Relaxed structures from a DFT study of an ordered monolayer of the carboxylic acid C13H23F3O2 (R-COOH → RCOO* + ½ H2, R = 12,12,12-trifluorododecyl) on bare Cu(100)

They can include metastable forms, forms that only their symmetry keeps from distorting, and reference structures, such as a clean host or a free molecule. Many lattices were held, and may come from another functional. Learned potentials proposed many of the starting structures, and made any amorphous part.

A slab (26 C, 28 Cu, 6 F, 44 H and 4 O atoms), relaxed in rev-vdW-DF2 with the first 14 atoms held:
108
Lattice="-7.5525 2.5175 0 -2.5175 -5.035 0 0 0 42" pbc="T T F"
Cu -3.776 -3.776 1
Cu -8.811 -1.259 1
Cu -6.294 -1.259 1
Cu -3.776 -1.259 1
Cu -1.259 -1.259 1
Cu -6.294 1.259 1
Cu -3.776 1.259 1
Cu -7.553 -2.517 2.78
Cu -5.035 -2.518 2.78
Cu -2.518 -2.518 2.78
Cu -7.553 0 2.78
Cu -5.035 0 2.78
Cu -2.518 0 2.78
Cu 0 0 2.78
Cu -6.285 -3.769 4.626
Cu -3.791 -1.267 4.647
Cu -1.266 -1.253 4.626
Cu -6.291 1.267 4.615
Cu -3.752 -3.772 4.664
Cu -8.833 -1.276 4.652
Cu -6.284 -1.282 4.653
Cu -7.549 -0.031 6.34
Cu -5.037 -0.011 6.447
Cu -2.534 0.01 6.371
Cu -7.56 -2.484 6.461
Cu -5.028 -2.503 6.494
Cu -2.468 -2.479 6.493
Cu -0.034 -0.028 6.521
O -5.182 1.324 8.102
O -4.849 -2.825 8.432
O -2.593 -2.571 8.452
O -7.357 1.84 8.454
C -6.269 1.302 8.814
C -3.708 -2.861 9.003
H -5.399 -0.197 10.035
H -7.855 -0.739 10.082
C -6.155 0.599 10.15
H -2.69 0.243 10.336
C -3.65 -3.303 10.447
H -2.805 -4.008 10.52
C -7.451 0.049 10.747
H -8.22 0.841 10.768
H -5.703 1.338 10.843
H -5.763 -3.218 10.91
C -4.928 -3.939 10.983
H -3.361 -2.424 11.054
H -6.422 -1.281 12.118
H -8.848 -1.92 12.231
C -7.21 -0.502 12.156
H -3.86 -0.796 12.437
C -2.228 0.631 12.426
H -1.414 -0.119 12.469
H -1.702 -2.834 12.848
C -8.453 -1.08 12.836
H -6.796 0.306 12.792
H -4.397 -3.553 13.045
C -3.486 0.042 13.058
H -4.293 0.801 13.055
H -7.386 -2.32 14.258
C -8.197 -1.564 14.264
H -7.296 2.03 14.342
H -2.442 -1.203 14.486
C -3.251 -0.446 14.486
H -4.867 -1.887 14.552
H -2.695 -3.92 14.944
C -9.434 -2.155 14.944
H -7.814 -0.721 14.873
H -5.306 -0.282 15.145
H -2.871 0.396 15.099
C -4.493 -1.034 15.152
C -9.18 -2.624 16.377
H -5.854 1.653 16.378
H -8.294 0.984 16.467
H -3.423 -2.243 16.595
C -4.239 -1.492 16.587
H -5.845 -2.944 16.695
H -8.796 -1.775 16.977
C -0.35 -0.685 17.063
H -1.154 0.078 17.064
H -3.863 -0.635 17.181
C -5.472 -2.076 17.274
H -6.29 -1.328 17.253
H -6.864 0.582 18.497
C -7.638 1.375 18.497
H -4.411 -3.269 18.735
C -5.2 -2.493 18.717
H -1.757 -2.519 18.659
H -4.322 1.135 18.914
H -7.211 2.214 19.078
C -1.34 -1.655 19.209
H -2.117 -0.869 19.191
H -4.789 -1.632 19.275
C -6.442 -3.013 19.441
H -7.238 -2.246 19.399
C -1.047 -2.054 20.657
H -7.852 -0.344 20.704
F -2.834 -3.643 20.821
C -6.145 -3.368 20.899
F -5.442 0.108 21.044
H -2.871 0.87 20.967
H -0.636 -1.203 21.224
H -5.749 -2.496 21.445
C -2.254 -2.536 21.411
F -3.245 -1.586 21.471
F -8.327 -2.876 21.735
C -4.838 1.192 21.652
F -1.962 -2.882 22.692
F -4.55 0.813 22.926

A slab (26 C, 28 Cu, 6 F, 44 H and 4 O atoms), relaxed in rev-vdW-DF2 with the first 14 atoms held:
108
Lattice="-7.5525 2.5175 0 -2.5175 -5.035 0 0 0 42" pbc="T T F"
Cu -3.776 -3.776 1
Cu -8.811 -1.259 1
Cu -6.294 -1.259 1
Cu -3.776 -1.259 1
Cu -1.259 -1.259 1
Cu -6.294 1.259 1
Cu -3.776 1.259 1
Cu -7.553 -2.517 2.78
Cu -5.035 -2.518 2.78
Cu -2.518 -2.518 2.78
Cu -7.553 0 2.78
Cu -5.035 0 2.78
Cu -2.518 0 2.78
Cu 0 0 2.78
Cu -3.753 -3.777 4.646
Cu -6.288 -3.736 4.626
Cu -3.781 -1.288 4.611
Cu -1.26 -1.276 4.632
Cu -6.295 1.274 4.625
Cu -8.806 -1.26 4.679
Cu -6.319 -1.271 4.669
Cu -4.999 -0.01 6.34
Cu -2.554 0.01 6.345
Cu -7.57 -2.514 6.527
Cu -5.042 -2.497 6.505
Cu -2.49 -2.487 6.474
Cu -7.504 -0.008 6.473
Cu -0.056 0.003 6.469
O -7.464 1.341 8.177
O -2.579 -2.887 8.397
O -7.856 -2.969 8.46
O -4.834 -2.638 8.465
C -6.368 1.441 8.859
C -3.707 -2.903 8.997
H -5.54 -0.09 10.038
H -7.966 -0.606 10.129
C -6.269 0.732 10.196
H -2.776 0.316 10.363
C -3.687 -3.279 10.461
H -2.854 -3.987 10.605
H -0.776 -1.545 10.828
C -7.561 0.176 10.794
H -5.803 -3.111 10.874
H -5.771 1.431 10.893
C -4.996 -3.855 10.989
H -3.407 -2.37 11.03
H -6.536 -1.163 12.16
C -7.318 -0.377 12.204
H -8.956 -1.793 12.288
H -3.978 -0.664 12.446
C -2.334 0.748 12.446
H -1.527 -0.007 12.524
H -6.896 0.426 12.842
H -1.812 -2.699 12.885
C -8.564 -0.947 12.885
H -4.408 0.945 13.034
H -4.51 -3.425 13.052
C -3.608 0.179 13.062
H -7.523 -2.183 14.333
C -8.325 -1.419 14.322
H -7.439 2.193 14.397
H -2.601 -1.057 14.522
C -3.4 -0.29 14.499
H -5.039 -1.704 14.556
H -7.94 -0.572 14.926
H -2.83 -3.745 14.972
C -9.577 -1.989 14.993
H -5.459 -0.088 15.132
H -3.019 0.555 15.107
C -4.658 -0.853 15.155
C -9.351 -2.444 16.436
H -0.927 -1.337 16.513
H -6.032 1.826 16.46
H -3.625 -2.072 16.614
C -4.425 -1.304 16.594
H -6.064 -2.717 16.698
H -8.969 -1.591 17.033
C -0.536 -0.487 17.108
H -1.333 0.283 17.092
H -4.036 -0.451 17.185
C -5.675 -1.856 17.277
H -6.474 -1.089 17.25
H -7.084 0.778 18.565
C -7.848 1.58 18.55
H -4.641 -3.066 18.743
C -5.416 -2.276 18.722
H -1.988 -2.289 18.698
H -4.563 1.382 18.916
H -7.418 2.418 19.129
H -2.331 -0.633 19.221
H -4.991 -1.422 19.28
C -1.564 -1.43 19.25
C -6.669 -2.772 19.443
H -7.451 -1.992 19.4
C -1.295 -1.829 20.704
F -3.091 -3.41 20.837
H -8.106 -0.122 20.764
C -6.38 -3.133 20.903
H -5.631 -3.936 20.971
F -5.689 0.357 21.03
H -0.889 -0.979 21.276
C -2.518 -2.304 21.435
H -5.98 -2.266 21.452
F -3.507 -1.349 21.473
C -5.08 1.433 21.648
F -8.562 -2.626 21.729
F -2.257 -2.648 22.724
F -4.803 1.046 22.921

A slab (26 C, 28 Cu, 6 F, 44 H and 4 O atoms), relaxed in rev-vdW-DF2 with the first 14 atoms held:
108
Lattice="-7.5525 2.5175 0 -2.5175 -5.035 0 0 0 42" pbc="T T F"
Cu -3.776 -3.776 1
Cu -8.811 -1.259 1
Cu -6.294 -1.259 1
Cu -3.776 -1.259 1
Cu -1.259 -1.259 1
Cu -6.294 1.259 1
Cu -3.776 1.259 1
Cu -7.553 -2.517 2.78
Cu -5.035 -2.518 2.78
Cu -2.518 -2.518 2.78
Cu -7.553 0 2.78
Cu -5.035 0 2.78
Cu -2.518 0 2.78
Cu 0 0 2.78
Cu -6.298 -3.769 4.62
Cu -3.771 -3.768 4.613
Cu -3.796 -1.275 4.648
Cu -8.8 -1.248 4.63
Cu -6.312 1.25 4.646
Cu -1.249 -1.282 4.655
Cu -6.273 -1.249 4.664
Cu -2.512 -0.03 6.338
Cu -7.569 -2.505 6.363
Cu -7.554 2.512 6.449
Cu -5.071 -2.54 6.511
Cu -2.522 -2.49 6.459
Cu -7.546 0.013 6.52
Cu -4.987 0.038 6.48
O -2.668 -3.702 8.121
O -4.832 -3.121 8.438
O -5.094 -0.011 8.438
O -7.361 -0.123 8.486
C -3.75 -3.654 8.832
C -6.207 -0.205 9.029
H -1.557 -0.308 10.055
C -3.71 -4.304 10.198
H -9.19 -2.41 10.25
H -6.589 -1.642 10.513
H -4.1 -1.22 10.503
C -6.167 -0.619 10.485
H -4.46 -3.802 10.833
H -1.907 -3.292 10.84
C -2.328 -4.315 10.858
H -6.878 0.013 11.047
C -4.78 -0.6 11.115
H -4.366 0.425 11.072
C -9.929 -2.311 12.299
H -7.836 1.7 12.316
H -7.861 -2.947 12.409
H -5.211 -2.129 12.586
H -2.723 -1.73 12.599
C -4.792 -1.103 12.555
H -3.078 -4.205 12.888
C -8.562 -2.314 12.988
H -8.137 -1.291 12.957
C -3.409 -1.102 13.201
H -5.48 -0.481 13.163
H -2.988 -0.078 13.166
C -8.601 -2.799 14.438
H -6.533 -3.435 14.534
H -6.51 1.215 14.475
C -3.419 -1.599 14.644
H -3.839 -2.624 14.679
H -1.349 -2.226 14.705
H -9.297 -2.162 15.02
C -7.229 -2.797 15.116
H -6.802 -1.775 15.076
H -4.11 -0.971 15.243
C -2.04 -1.594 15.298
H -1.618 -0.57 15.259
C -7.257 -3.276 16.568
H -5.158 0.733 16.609
H -5.184 -3.896 16.658
C -2.06 -2.081 16.744
H -2.485 -3.104 16.782
H -7.546 -0.201 16.831
C -5.883 -3.262 17.239
H -7.956 -2.643 17.15
H -5.465 -2.236 17.194
H -2.754 -1.447 17.333
C -8.24 0.439 17.412
H -7.812 1.461 17.372
C -5.91 -3.735 18.693
H -3.801 0.272 18.741
H -3.837 -4.348 18.789
H -8.729 -1.051 18.903
C -8.291 -0.036 18.861
H -6.25 -0.741 19.028
H -6.613 -3.107 19.273
H -4.123 -2.677 19.305
C -4.532 -3.702 19.356
H -1.431 -1.905 19.431
C -6.926 -0.037 19.546
H -6.469 0.962 19.453
C -4.585 -4.164 20.814
F -9.846 -2.309 20.819
H -2.422 -0.169 20.886
C -7.032 -0.418 21.025
H -7.369 -1.461 21.145
F -4.725 -1.007 21.145
H -5.281 -3.547 21.404
C -3.253 -4.112 21.509
H -7.761 0.219 21.549
F -2.752 -2.842 21.633
C -5.729 -0.289 21.761
F -5.274 1.006 21.826
F -3.301 -4.643 22.763
F -5.804 -0.745 23.042

A slab (13 C, 16 Cu, 3 F, 22 H and 2 O atoms), relaxed in rev-vdW-DF2 with the first 8 atoms held:
56
Lattice="5.035 0 0 0 5.035 0 0 0 42" pbc="T T F"
Cu 1.259 1.259 1
Cu 3.776 1.259 1
Cu 1.259 3.776 1
Cu 3.776 3.776 1
Cu 0 0 2.78
Cu 2.518 0 2.78
Cu 0 2.518 2.78
Cu 2.518 2.518 2.78
Cu 1.267 1.249 4.645
Cu 1.258 3.791 4.624
Cu 3.779 3.796 4.626
Cu 3.764 1.238 4.657
Cu 5.018 2.522 6.329
Cu 2.533 0.026 6.466
Cu 0.009 0.052 6.539
Cu 2.52 2.491 6.45
O 2.361 3.833 8.09
O 0.262 4.556 8.502
C 1.256 3.815 8.771
H 2.917 1.635 9.481
H 0.443 2.021 9.514
C 1.139 2.802 9.886
C 2.454 2.169 10.333
H 3.165 2.965 10.616
H 0.613 3.285 10.728
H 4.084 0.092 11.167
H 1.576 0.387 11.192
C 2.26 1.2 11.499
C 3.573 0.605 12.006
H 4.248 1.426 12.316
H 1.749 1.72 12.334
H 0.225 3.62 12.929
H 2.736 3.833 12.859
C 3.383 4.673 13.175
C 4.692 4.122 13.737
H 2.828 0.151 13.987
H 0.296 4.963 14.071
H 3.872 2.292 14.553
H 1.353 2.118 14.692
C 4.49 3.145 14.895
C 0.762 2.616 15.487
H 3.905 3.639 15.694
H 1.382 3.468 15.829
H 4.975 0.786 16.299
H 2.433 0.589 16.505
C 0.543 1.646 16.647
C 1.846 1.137 17.265
H 4.976 2.14 17.43
H 2.466 1.992 17.582
H 0.992 4.377 18.167
F 3.631 4.068 18.279
C 1.571 0.23 18.465
C 2.81 4.768 19.149
H 0.978 0.759 19.228
F 3.575 0.745 19.663
F 2.531 3.917 20.176

A slab (13 C, 16 Cu, 3 F, 22 H and 2 O atoms), relaxed in rev-vdW-DF2 with the first 8 atoms held:
56
Lattice="5.035 0 0 0 5.035 0 0 0 42" pbc="T T F"
Cu 1.259 1.259 1
Cu 3.776 1.259 1
Cu 1.259 3.776 1
Cu 3.776 3.776 1
Cu 0 0 2.78
Cu 2.518 0 2.78
Cu 0 2.518 2.78
Cu 2.518 2.518 2.78
Cu 1.262 1.271 4.626
Cu 3.774 1.275 4.629
Cu 1.251 3.764 4.645
Cu 3.789 3.753 4.657
Cu 2.537 5.029 6.334
Cu 5.022 2.545 6.467
Cu 2.513 2.559 6.542
Cu 0 5.007 6.45
O 0.146 1.313 8.09
O 2.249 2.026 8.505
C 1.253 1.285 8.768
H 4.633 4.12 9.443
H 2.065 4.521 9.5
C 1.365 0.26 9.873
C 0.047 4.655 10.301
H 4.363 0.413 10.575
H 1.882 0.736 10.725
H 3.442 2.578 11.128
H 0.916 2.873 11.172
C 0.229 3.688 11.47
C 3.947 3.095 11.968
H 3.269 3.917 12.27
H 0.732 4.21 12.309
H 4.774 1.29 12.832
H 2.252 1.081 12.895
C 4.128 2.133 13.142
C 2.815 1.588 13.702
H 2.176 2.432 14.027
H 4.68 2.649 13.954
H 3.635 4.801 14.534
H 1.121 4.618 14.655
C 3.012 0.619 14.867
C 1.702 0.09 15.451
H 3.589 1.12 15.668
H 1.075 0.943 15.779
H 2.526 3.308 16.291
H 0.029 3.101 16.463
C 1.912 4.167 16.622
C 0.604 3.656 17.228
H 2.501 4.672 17.409
H 5.012 4.51 17.534
H 1.45 1.867 18.148
F 3.842 1.562 18.231
C 0.866 2.755 18.436
C 4.655 2.261 19.107
H 1.45 3.288 19.203
F 3.887 3.277 19.611
F 4.92 1.411 20.139

A slab (13 C, 16 Cu, 3 F, 22 H and 2 O atoms), relaxed in rev-vdW-DF2 with the first 8 atoms held:
56
Lattice="2.5175 5.035 0 -5.035 0 0 0 0 42" pbc="T T F"
Cu -3.776 1.259 1
Cu -1.259 1.259 1
Cu -1.259 3.776 1
Cu 1.259 3.776 1
Cu -2.518 0 2.78
Cu 0 0 2.78
Cu -2.518 2.518 2.78
Cu 0 2.518 2.78
Cu -3.757 1.243 4.648
Cu -1.264 3.788 4.625
Cu 1.259 3.795 4.638
Cu -1.275 1.236 4.667
Cu 0.015 2.502 6.338
Cu -2.52 0.017 6.537
Cu -0.01 0.057 6.484
Cu -2.525 2.498 6.454
O -2.378 3.831 8.081
O -0.247 4.459 8.491
C -1.265 3.752 8.752
H -1.839 1.866 9.527
H 0.702 1.876 9.474
C -1.244 2.733 9.867
C 0.138 2.286 10.333
H -1.816 3.169 10.71
H 0.715 3.161 10.687
H -0.532 0.359 11.04
H -3.054 0.336 11.225
C 0.019 1.235 11.439
C -3.682 0.774 12.024
H -0.611 1.638 12.256
H -3.123 1.654 12.401
H -1.912 3.927 12.796
H 0.609 3.869 12.983
C -1.338 4.802 13.162
C -0.024 4.318 13.773
H -4.483 0.219 13.956
H -1.971 0.154 14.155
H -0.801 2.443 14.526
H -3.324 2.342 14.739
C -0.221 3.309 14.904
C 1.086 2.815 15.521
H -0.848 3.765 15.696
H 1.665 3.684 15.889
H 0.325 0.943 16.311
H -2.23 0.85 16.626
C 0.872 1.836 16.674
C -2.861 1.402 17.347
H 0.217 2.306 17.431
H -2.292 2.298 17.648
H -1.151 4.649 18.308
F 1.479 4.414 18.48
C -3.126 0.535 18.579
C -1.882 0.109 19.299
H -3.751 1.074 19.309
F -1.146 1.172 19.757
F 0.371 4.35 20.374

A slab (13 C, 20 Cu, 3 F, 22 H and 2 O atoms), relaxed in rev-vdW-DF2 with the first 10 atoms held:
60
Lattice="-5.035 2.5175 0 -2.5175 -5.035 0 0 0 42" pbc="T T F"
Cu -3.776 -3.776 1
Cu -6.294 -1.259 1
Cu -3.776 -1.259 1
Cu -1.259 -1.259 1
Cu -3.776 1.259 1
Cu -5.035 -2.518 2.78
Cu -2.518 -2.518 2.78
Cu -5.035 0 2.78
Cu -2.518 0 2.78
Cu 0 0 2.78
Cu -3.768 -3.769 4.617
Cu -6.293 -1.27 4.636
Cu -3.788 -1.292 4.617
Cu -1.268 -1.262 4.622
Cu -3.767 1.299 4.619
Cu -2.557 -0.016 6.33
Cu -5.008 0.021 6.356
Cu -0.035 -0.023 6.442
Cu -5.034 -2.484 6.498
Cu -2.467 -2.485 6.462
O -2.648 -3.672 8.141
O -4.798 -3.019 8.425
C -3.764 -3.652 8.801
H -1.126 -1.365 9.149
H -4.655 1.768 9.852
C -0.71 -0.817 10.018
C -1.319 0.591 10.083
H -2.379 0.534 10.376
H -5.855 -1.074 10.519
H -3.318 -3.858 10.865
C -1.035 -1.577 11.304
H -4.407 -0.453 11.319
H -2.137 -1.622 11.419
C -5.513 -0.48 11.388
H -5.739 -3.2 12.008
H -0.672 -0.994 12.174
C -5.926 -1.161 12.697
H -1.998 -3.694 12.763
H -4.293 -2.577 12.814
C -5.401 -2.586 12.863
H -3.112 -0.259 13.501
H -5.587 -0.544 13.552
C -5.848 -3.243 14.168
H -4.437 1.778 14.21
H -1.692 0.386 14.338
C -2.799 0.371 14.357
H -5.53 -2.617 15.024
H -2.974 -2.339 15.073
H -4.378 -0.33 15.664
C -3.273 -0.271 15.661
C -2.684 -1.662 15.898
H -1.582 -1.599 15.887
H -3.004 0.385 16.511
F -2.753 -4.522 16.592
H -4.241 -2.394 17.245
C -3.149 -2.248 17.234
C -2.522 -3.573 17.562
F -6.192 -0.972 17.691
H -2.903 -1.566 18.065
F -2.995 -4.098 18.732

A slab (13 C, 20 Cu, 3 F, 22 H and 2 O atoms), relaxed in rev-vdW-DF2 with the first 10 atoms held:
60
Lattice="-5.035 2.5175 0 -2.5175 -5.035 0 0 0 42" pbc="T T F"
Cu -3.776 -3.776 1
Cu -6.294 -1.259 1
Cu -3.776 -1.259 1
Cu -1.259 -1.259 1
Cu -3.776 1.259 1
Cu -5.035 -2.518 2.78
Cu -2.518 -2.518 2.78
Cu -5.035 0 2.78
Cu -2.518 0 2.78
Cu 0 0 2.78
Cu -3.791 -3.78 4.637
Cu -6.292 -1.252 4.618
Cu -3.767 -1.267 4.613
Cu -1.292 -1.246 4.621
Cu -3.738 1.249 4.619
Cu -5.046 0.034 6.337
Cu -2.472 -2.566 6.445
Cu -5.052 -2.479 6.439
Cu -5.017 2.486 6.352
Cu -2.501 0.006 6.52
O -3.614 -2.408 8.121
O -3.06 -0.237 8.464
C -3.568 -1.334 8.847
H -5.754 -2.737 9.496
H -6.284 -1.078 9.854
C -5.64 -1.905 10.213
C -4.169 -1.453 10.227
H -3.578 -2.222 10.757
H -4.042 -0.5 10.766
H -5.259 1.523 10.854
H -3.175 -4.446 11.499
C -6.086 -2.375 11.596
C -5.034 2.233 11.675
H -5.449 -3.234 11.89
H -2.058 -2.031 12.325
H -5.892 -1.586 12.349
C -5.372 1.59 13.022
H -2.456 -0.472 13.059
C -1.796 -1.357 13.163
H -4.721 0.704 13.168
H -3.851 -3.124 13.812
H -5.112 2.289 13.84
C -2.086 -2.062 14.487
H -4.195 -1.586 14.617
H -6.472 -0.438 14.571
C -3.546 -2.482 14.661
H -1.791 -1.405 15.327
H -3.111 0.815 15.387
H -3.182 -4.146 15.998
C -3.792 -3.223 15.975
C -5.262 -3.576 16.207
H -5.868 -2.653 16.185
H -3.432 -2.602 16.818
F -5 -0.298 16.909
C -2.943 0.75 17.549
H -2.408 -0.213 17.571
C -4.381 0.463 17.874
F -5.132 1.608 17.991
H -5.064 -3.673 18.376
F -4.522 -0.219 19.051

A slab (13 C, 20 Cu, 3 F, 22 H and 2 O atoms), relaxed in rev-vdW-DF2 with the first 10 atoms held:
60
Lattice="-5.035 2.5175 0 -2.5175 -5.035 0 0 0 42" pbc="T T F"
Cu -3.776 -3.776 1
Cu -6.294 -1.259 1
Cu -3.776 -1.259 1
Cu -1.259 -1.259 1
Cu -3.776 1.259 1
Cu -5.035 -2.518 2.78
Cu -2.518 -2.518 2.78
Cu -5.035 0 2.78
Cu -2.518 0 2.78
Cu 0 0 2.78
Cu -3.774 -3.766 4.636
Cu -6.305 -1.266 4.62
Cu -3.785 -1.301 4.617
Cu -1.251 -1.256 4.624
Cu -3.767 1.294 4.615
Cu -4.993 0.018 6.324
Cu -2.486 -2.486 6.45
Cu -2.544 -0.021 6.351
Cu -5.039 -2.556 6.483
Cu -0.06 -0.028 6.484
O -2.377 -3.825 8.143
O -5.288 -2.03 8.41
C -6.264 -1.295 8.749
H -4.189 0.484 9.208
H -1.65 -1.941 9.679
C -6.076 -0.32 9.894
C -4.606 0.034 10.131
H -4.037 -0.899 10.293
H -4.977 -3.303 10.648
H -6.519 -0.778 10.8
H -4.925 1.936 11.124
C -4.385 0.984 11.306
C -2.901 1.27 11.552
H -2.369 0.308 11.691
H -3.287 -2.031 12.113
H -4.833 0.551 12.223
H -5.736 -1.929 12.661
C -5.168 -2.875 12.771
C -3.693 -2.545 13.005
H -3.117 -3.488 13.102
H -1.609 -0.751 13.616
H -5.581 -3.367 13.674
C -3.463 -1.681 14.245
H -4.063 -0.753 14.16
H -1.392 -2.239 14.55
C -1.998 -1.315 14.486
H -3.858 -2.208 15.134
H -2.429 -4.602 15.198
H -2.377 0.446 15.693
C -1.792 -0.492 15.759
C -0.324 -0.16 16.034
H -4.777 1.421 16.083
H -2.207 -1.045 16.623
F -5.614 -0.927 16.727
C -2.678 -4.422 17.344
H -3.194 -3.449 17.3
C -6.28 -1.629 17.706
F -5.556 -2.779 17.905
H -0.598 0.051 18.186
F -6.167 -0.89 18.851
